{"compound": "5-layer stack of WSe2 in AbA BaB CbC BaB AbA stacking", "system": "stacking sequence read from the bottom up, capital letters denote anions", "method": "r2SCAN+rVV10", "lattice constant (fixed at the monolayer value) [angstrom]": 3.303}